Computed values

Within r2SCAN+rVV10, AlBi2O5 (P21) is found to have a theoretical density of 8.04 g cm⁻³, an energy relative to the most stable decomposition products of 40 meV/atom and a cohesion energy of 4.77 eV/atom.

As measured, AgGaS2 (I-42d) has a formation enthalpy of -302.8 kJ/mol, or -0.7846 eV/atom (298 K, EMF). silver thiogallate (P63/mmc) was studied in r²SCAN, where its formation energy from the elements equals -0.44 eV/atom.

In experiments on V2WO6 (P42/mnm), the density is 6560 kg/m³, or 6.56 g/cm³. V2WO6 (P42/mnm) was studied in r2SCAN+U, where its theoretical density equals 6.61 g cm⁻³ and its energy relative to the most stable decomposition products equals -35 meV/atom.

The (110) surface of FeNi2Zn (Fm-3m) was studied in r²SCAN, where its surface formation energy equals 1.83 J/m^2.

Within r²SCAN, the (111) face of GeMn3 (Pm-3n) is found to have a vacuum work function of 4.12 eV.

Within r2SCAN+rVV10, HfSbSiSe6 (P-1) is found to have a calculated energy gap of 0.00 eV.

Tl2PdTe2 (Pbam) was studied in r2SCAN+rVV10, where its formation energy from the elements equals -0.36 eV/atom.

Within r2SCAN+rVV10, BiSc2AlTe5 (Pm) is found to have a mean atomic volume of 31.4 Å³/atom.

Within r²SCAN, AlGe5 (Pmm2) is found to have a magnetic moment of 0.00 μ_B/atom.

AgP3Ru2 (Pm) was studied in r2SCAN+rVV10, where its formation energy from the elements equals -0.48 eV/atom.

Within r²SCAN, CaCeFeMnO6 (P21) is found to have a mean atomic volume of 11.2 Å³/atom.

Within r²SCAN, Al4Nb3O16Ta (P2) is found to have a G-modulus of 124 GPa and an E-modulus of 320 GPa.